DFT results

Within HSE, a vacancy on the gallium sublattice (VGa) in GaN (gallium nitride) (charge 0, spin 3/2, about C3v symmetry, nucleus: Ga with 4 N at 1.94 to 1.95 Å, 4.41 Å from the atom with the most spin, mean of 6 alike) (remark: the isotropic part lacks core polarization) is found to have a ⁶⁹Ga isotropic hyperfine coupling of -2.51 MHz and a ⁶⁹Ga anisotropic hyperfine parameter b (A∥ = a + 2b) of 0.20 MHz. the entrance-channel complex for gas-phase MoOCl4 + B(OH)(OSiH3)2 → MoO(OB(OSiH3)2)Cl3 + HCl (singlet; second reactant: a molecular model of boron's hydroxyl; surface modeled: silica) was studied in ωB97X-D3(BJ), where its Mo-Cl internuclear distance for the bond broken in going from reactants to products equals 2.30 Å, its molybdenum-chlorine bond order from Mayer analysis for the bond that the reaction breaks equals 1.08, its H-O internuclear distance for the bond broken in going from reactants to products equals 0.97 Å, its hydrogen-oxygen bond order from Mayer analysis for the bond that the reaction breaks equals 0.87, its d(Mo–O) for the bond formed by the reaction equals 2.44 Å and its Mayer bond order (MBO) of the Mo–O bond created during the reaction equals 0.15.